Calculated properties

- tetragonal Mo3 Nb5 (P4/mmm), neutral point defect Va<sub>Mo</sub> (site 2 of 2), supercell of 32 atoms, under niobium-rich conditions: HSE (remark: doubtful: it includes the strain energy of another functional's geometry) energy of formation 2.76 eV
- monoclinic ordered CdSe<sub>0.75</sub>Te<sub>0.25</sub> (Pm), neutral point defect Va<sub>Se</sub> (site 3 of 3), 32-atom supercell, elemental reference states: r²SCAN energy of formation 3.05 eV
- tetragonal Fe1 Ge2 Ru1 Sr1 (I-4m2), neutral point defect Va<sub>Ru</sub>, 25-atom supercell, elemental reference states: r²SCAN energy of formation 1.27 eV
- RbNa5As2 (Immm), neutral Rb vacancy, 32-atom cell, from the pure elements: PET-OMat-S (machine-learned potential) energy of formation 1.52 eV
- rhombohedral Pd1 Sr2 Zn1 (R3m), neutral point defect Pd<sub>Zn</sub>, 28-atom supercell, elemental reference states: r2SCAN+D3(BJ)-ATM energy of formation -0.34 eV
- CaYPd6 (P-6m2), neutral H interstitial, 24-atom cell, from the pure elements: optB88-vdW (remark: doubtful: it includes the strain energy of another functional's geometry) energy of formation -0.41 eV
- In3P2As (Pmm2), neutral In-on-As antisite, 24-atom cell, from the pure elements: r²SCAN (remark: doubtful) energy of formation 2.49 eV
- SrPtAl6 (P4/mmm), neutral Sr vacancy, 32-atom cell, from the pure elements: vdW-DF-C09 (remark: doubtful: it includes the strain energy of another functional's geometry) energy of formation 3.41 eV
- monoclinic Au2 Cu1 Ni3 Sn2 (Pm), neutral point defect Va<sub>Au</sub> (next to 2 Au, 6 Ni and 4 Sn), 32-atom supercell, elemental reference states: HSE (remark: doubtful: it includes the strain energy of another functional's geometry) energy of formation 0.29 eV
- rhombohedral Al4 As3 Ga3 P4 (R3m), neutral point defect As<sub>Ga</sub> (site 1 of 3), 42-atom supercell, elemental reference states: HSE (remark: doubtful: it includes the strain energy of another functional's geometry) energy of formation 2.75 eV
- tetragonal Co4 Mo1 Ti5 (P4/mmm), neutral point defect Va<sub>Ti</sub> (site 2 of 3), 40-atom supercell, elemental reference states: HSE (remark: doubtful: it includes the strain energy of another functional's geometry) energy of formation 2.31 eV
- trigonal Al1 In1 N1 Sb1 (P3m1), neutral point defect Va<sub>N</sub>, 36-atom supercell, elemental reference states: MACE-MPA-0 (machine-learned potential) energy of formation 0.87 eV